First-principles data

Ni(CH2CHCH2)Cp adsorbed on Al/Ni-terminated NiAl(110) precovered with 3.0 (Cp) per nm², in-plane cell area 1.64 nm² by RPBE//rev-vdW-DF2 (remark: the same calculation in rev-vdW-DF2 missed its lab check on clean surfaces) -> formation energy from gas-phase (allyl)(cyclopentadienyl)nickel 0.38 eV
a-InGaZnO (In:Ga:Zn = 1:3:6), O atom (of those within 4 Å) whose 1s level changes most at an O vacancy (charge 0) by r²SCAN with half a core hole (remark: such values missed their lab check; a learned potential made the glass; some sites may ionize in a larger cell; some sites include a lasting rearrangement of the glass) -> site-to-site variation in the centroid shift of the oxygen K-edge absorption spectrum (1σ, 33 sites) 0.16 eV, mean O K-edge XAS centroid shift for the 3 sites bonded to 1 Ga and 2 Zn, relative to the same atom in the defect-free structure -0.11 eV, mean O K-edge XAS centroid shift for the 9 sites bonded to 1 Ga and 3 Zn, relative to the same atom in the defect-free structure -0.10 eV, average defect-induced shift in the spectral centroid of the O K edge, same atom with and without the defect, for the 5 absorbing sites bonded to 1 In, 1 Ga and 2 Zn -0.27 eV, mean O K-edge XAS centroid shift for the 3 sites bonded to 1 In and 3 Zn, relative to the same atom in the defect-free structure -0.16 eV
NH2 adsorbed on Ru(10-15) precovered with 2.4 Me-amd per nm², 1.69 nm² cell, Me-amd: N,N'-dimethylacetamidinate by rev-vdW-DF2 -> minimum bond length from adsorbed-species nitrogen to surface ruthenium 2.11 Å, length of the N–H bond in the adsorbed state 1.02 Å
A-type La2O3, (O_i + Hf_La) complex, charge 0, spin 1/2, about Cs symmetry, nucleus: O with 1 O at 2.13 Å and 5 La at 2.42 to 2.97 Å, with the most spin by PBEsol on HSE06 geometries (remark: this charge is never the stable one) -> ¹⁷O isotropic hyperfine coupling constant -75.1 MHz, A_dip(¹⁷O) (A∥ = A_iso + 2A_dip) -65.6 MHz, CQ(¹⁷O) -6.53 MHz, atomic spin population (Voronoi partitioning) 0.441 electrons
α-quartz SiO2(10-10) with 7.6 vicinal silanols per nm², reaction O-H* + AlMe3 → O-AlMe2* + CH4 (first ligand exchange), 1.31 nm² cell by rev-vdW-DF2//r²SCAN+rVV10 (remark: not checked against measurements) -> adsorption energy before reaction (negative if bound) -0.94 eV, reaction energy from separated reactants to separated products -2.61 eV, reaction energy to the adsorbed product state, referenced to the separated reactants, before desorption -2.75 eV, ΔE_des of the gaseous product 0.14 eV
In1 P1 (space group F-43m), recoiling In atom, primary knock-on atom with 4 bonds to P, given 17.2 eV of kinetic energy along [-1 -0.72 0.65], 11° from head-on with a bonded neighbor, aimed 0.5 Å wide of the P atom 2.5 Å ahead, one 144-atom simulation at 0 K by PBEsol on r²SCAN geometries (remark: not checked against measurements) -> max. PE over trajectory frames (perfect lattice taken as zero) 12.19 eV
theta-Al2O3, (Si_Al + Si_Al) complex, charge +1, spin 1/2, on the Al site with 4 O at a mean 1.77 Å and the Al site with 4 O at a mean 1.77 Å, about Cs symmetry, nucleus: O with 2 Si at 1.73 Å and 1 Al at 1.88 Å, 1.73 Å from the atom with the most spin by r²SCAN on HSE06 geometries (remark: this charge is never the stable one) -> CQ(¹⁷O) 4.81 MHz, atomic spin population (Voronoi partitioning) 0.127 electrons
a-InGaZnO4 cooled at a rate of 270 × 10¹² K/s, H atom (of a hydroxyl; nearest O at 0.974 and 2.35 Å; its O has Ga at 1.85 Å (which has 4 O), Zn at 2.00 Å (4 O)) at interstitial H (charge +1; as a hydroxyl; nearest metals Ga at 2.4 Å, Zn at 2.5 Å, Ga at 3.2 Å, Ga at 3.3 Å and In at 3.4 Å) by HSE06 on r²SCAN geometries (remark: such values missed their lab check, which had only other elements; a learned potential made the glass) -> ²H QCC (C_Q) 0.274 MHz, asymmetry parameter η of the electric field gradient tensor 0.05
2H-WSe2 (P63/mmc) with O on 6.25% of the Se sites (2.0×10²¹ cm⁻³), bulk layered crystal, periodic array of neutral dopants, at the undoped r2SCAN+rVV10 lattice, no spin-orbit coupling by HSE06 on r²SCAN+rVV10 geometries (remark: not checked against measurements) -> number of mobile carriers per dopant in the bands of the host 0.00, calculated band gap of the pristine host 1.496 eV
Al3 N4 Y1 (space group Cm), Rh_Y center, atomically ordered alloy, each species in equilibrium with its pure elemental phase by HSE06 (remark: a hybrid suits this metal reservoir poorly; not checked against measurements) -> defect formation energy at mid-gap 4.50 eV, energetically most favorable charge state, Fermi level halfway between VBM and CBM 0.00 e, ΔEf(q = +2) with the Fermi energy at the VBM 2.00 eV, ΔEf(q = +1) with the Fermi energy at the VBM 2.80 eV, ΔEf(q = 0) with the Fermi energy at the VBM 4.50 eV, ΔEf(q = -1) with the Fermi energy at the VBM 6.88 eV
PH3 on As-S-dimer-terminated GaAs(100) with (2×2) periodicity, intact molecule, surface coverage 0.78 nm^-2 by ωB97M-V//r²SCAN+rVV10 (remark: not checked against measurements; a bond of the surface opens) -> ΔE_ads (negative means binding) -0.39 eV
an Al vacancy near the interface of Al2O3 on Al0.25Ga0.75N(0001), 3.4 Å into the Al0.25Ga0.75N from interface 1, the Ga face, (0001), of Al0.25Ga0.75N against Al2O3, at a site bonded to 4 N by HSE06 (remark: one site in one model; the defect moves or rebonds away from this site) -> net spin magnetic moment in charge state +4 1 Bohr magnetons, d_min(N–N) across the vacancy, q = +4 1.26 Å, highest Hirshfeld atomic spin density, on N, q = +4 0.65 Bohr magnetons